crystal  symmetry  case  theory  remark  result
Pd3Bi2Se2  C2/m, #12  r²SCAN geometry, cell setting with c < b < a  LAK + Boltzmann transport with a constant mean free path  the same calculation in r2SCAN missed its lab check; the mean Hall coefficient's sign depends on the scattering that is assumed  ordinary ⟨R_H⟩ (295 K, B → 0, orientation average) 0.001 ×10⁻¹⁰ m³/C
Th3P4-type La3Se4  -  geometry optimized at the r²SCAN level  LAK + Boltzmann transport with a constant relaxation time  the same calculation in r2SCAN missed its lab check on Hall coefficients for a constant mean free path; without dispersion, so weakly bound layers or chains may lie too far apart  ordinary low-field Hall coefficient R_H at 295 K (negative for electrons) -12.7 ×10⁻¹⁰ m³/C